the gas-phase ion-pair formation e⁻ + ZnHPh → ZnPh⁺ + H⁻ + e⁻; CCSD(T)//ωB97X-D3(BJ) (remark: not checked against measurements); 0 K thermochemical limit for the reaction: 9.78 eV